Calculated properties

strontium iridium indium antimonide Sr2Ir4InSb3 [No. 115] | r²SCAN | color coordinate L*: 76 | redness (a*): -1 | colour coordinate b*: 8 | chroma (C*ab): 8
Na2TlCdF8 [Pmmm] | r²SCAN | Vzz at the Na nucleus: -0.30 ×10²¹ V/m² | asymmetry parameter η of the Na EFG tensor: 0.45 | magnitude of CQ(Na): 0.744 MHz | frequency of the uppermost Na NQR line: 0.384 MHz | Vzz at the Tl nucleus: -3.11 ×10²¹ V/m² | asymmetry parameter η of the Tl EFG tensor: 0.16
RbLaSiSe4 [P21] | r2SCAN+rVV10 | shortest Si–Se distance: 2.24 Å | shortest La–Se distance: 3.03 Å | shortest Rb–Se distance: 3.45 Å
Lu3NiGa5 [P-62m] | r²SCAN | 5d orbital population per Lu atom (occupied states): 2.2 | occupied Lu 5d band center relative to the Fermi level: -2.77 eV | 4f orbital population per Lu atom (occupied states): 14 | occupied Lu 4f band center relative to the Fermi level: -4.95 eV | 3d orbital population per Ni atom (occupied states): 8.8 | occupied Ni 3d band center relative to the Fermi level: -2.22 eV